Computed values

Crystal; Case; Theory; Quadrupolar coupling constant C_Q for nitrogen-14 [MHz]; Site spin magnetisation (Voronoi-cell integration) [electrons]
β-Si3N4; (Ge_Si + C_N) complex, charge 0, spin 1/2, on the N site with 3 Si at a mean 1.73 Å, about Cs symmetry, nucleus: N with 3 Si at 1.73 Å, 2.85 Å from the atom with the most spin, mean of 2 alike; r2SCAN on HSE06 geometries; -2.19; 0.015